Task: estimate the HSE06-D3(BJ) on r2SCAN+rVV10 geometries result for a parallel bilayer of GaSe-type AlTe on InSe in AbbA AbbA stacking (site order bottom to top, uppercase = anion, coherently strained layers) (remark: not checked against measurements; sensitive to the layer spacing, which this method didn't relax).
Answer: ΔE_stack w.r.t. AbbA BccB 135.72 meV per unit cell

Task: estimate the DFT (LDA) result for a parallel bilayer of InSe in AbbA AbbA stacking (stacking written from the bottom layer up, anion sites capitalized) (remark: not checked against measurements).
Answer: ΔE_stack w.r.t. AbbA BccB 81.41 meV per unit cell and van der Waals gap (distance between facing atomic planes) 3.708 Å

Task: estimate the r2SCAN+rVV10 result for a bilayer of GaSe-type In2SSe (S-In-In-Se from the bottom) on InSe with its upper layer shifted 5/6 of the cell's long diagonal from AbbA AbbA stacking (sites lettered from the bottom, anions in capitals, strained to a common lattice, AbbA BccB is at 1/3) (remark: not checked against measurements).
Answer: ΔE_stack w.r.t. AbbA BccB 57.74 meV per unit cell, van der Waals gap (distance between facing atomic planes) 3.502 Å and electrostatic potential step Δφ across the slab (vacuum above minus below) 166.5 mV